Co4Fe5Pt (#123), +3.6% [001] uniaxial strain by EAM (force field) (remark: doubtful: it relaxed to a cell whose proportions differ from the given one's by over 8%) => energy relative to the unstrained structure 3.763 meV per atom, σ (uniaxial, tension positive) 2.820 GPa
CsInCdCl6 (P312), on the lattice of CsGaCdCl6 by evGW0@r²SCAN => calculated direct band gap 6.803 eV
Cl3F3GeSi (#12), at 4 GPa by r²SCAN+rVV10+SOC => effective mass of electrons 0.72 m0
chalcopyrite ZnSiAs2 (I-42d), -1.2% biaxial strain in the (110) plane by GW (G0W0@HSE06) => calculated direct band gap 1.757 eV; vs experiment: unstrained ZnSiAs2 (chalcopyrite, I-42d): smallest direct gap 2.13 eV (300 K, A transition, pseudodirect material)
CuZnHgBSe4 (I-4) by mBEEF => calculated energy gap 0.62 eV
O8S2Sn (#12), at 3 GPa by rev-vdW-DF2 => atomic volume 11.9 Å^3/atom
AgCu2Sc2 (#139) by r²SCAN+rVV10 => ΔEf -0.24 eV/atom
Au3Li7 (C2/m) by PBEsol => ΔEf -0.39 eV/atom